* SiO2(101) (α-cristobalite, single SiOH: 4.9 nm⁻²), Al atom (in C2H7AlN; bonded to N and C, and to 2 O of the surface) of the adsorbed product of the step O-AlEt2* + NH3 → O-AlEt(NH2)* + C2H6 (earlier: AlEt3 monomer binds at O-H and loses Et as C2H6), adsorbate coverage of 0.61 per nm²: HSE06 ΔSCF on r2SCAN+rVV10 geometries (remark: its lab check passed, but had no case like this; its calibration, in a metal, may not carry over; the product may have lower forms) Al 2p3/2 binding energy (referenced to the vacuum level of the adsorbate-free surface, calibrated to one measured line) 79.31 eV
* clean NiSi(010) slab (Miller indices referred to the Pnma cell with b shortest), Al atom (bonded to 3 C, and to 2 Ni of the surface) of intact adsorbed AlEt3, adsorbate coverage of 0.89 per nm²: r2SCAN ΔSCF on r2SCAN+rVV10 geometries (remark: its lab check passed, but had no case like this; the thin slab distorts; the surface is metastable, as it has a lower form; its calibration, in a metal, may not carry over; at best metastable, as a reacted form is lower) binding energy of the Al 2p3/2 photoemission line (zero at the Fermi level, calibrated using one measured line) 72.27 eV